Q: What does PET-OMAD-S (machine-learned potential) give for PtAg3 in Pm-3m, no. 221 (+2% biaxial strain in the (111) plane, other dimensions held) (remark: without LO-TO splitting)?
A: The highest Γ-point phonon frequency is 171 cm-1.

Task: estimate the GFN1-xTB (tight binding) result for rock-salt VC (+2.25% shear strain between [110] and [001]) (remark: without LO-TO splitting).
Answer: highest Γ-point phonon frequency 432 cm-1